Calculated properties

According to r2SCAN, from the optical spectrum, monoclinic ZnCu₁₄B₂₂O₃₃ (Cm) (wavelength: 633, thickness: 10) has a plasma energy of the free electrons of 3.50 eV.
According to GW (G0W0@r2SCAN), monoclinic SnNa₂S₃ (C2/c) (start: r²SCAN) has a calculated band gap of 2.92 eV.